DFT results

| compound | system | theory | remark | transition-state energy (relative to the separated reactants) [eV] | activation barrier (from the adsorbed state) [eV] |
|---|---|---|---|---|---|
| amorphous HfO2 with 6.7 OH per nm² | reaction [C4H9S]* + LaCp3 → C5H5* + [C4H9S]La(C5H5)2* (LaCp3 = tris(cyclopentadienyl)lanthanum) at a full inhibitor layer of butanethiol (bound by BuSH + OH* → C4H9S* + H2O; 3.3 per nm²), 1.19 nm² cell | rev-vdW-DF2//r2SCAN+rVV10 | not checked against measurements; an unconfirmed saddle; one patch of a glass that a learned potential made | 0.20 | 1.15 |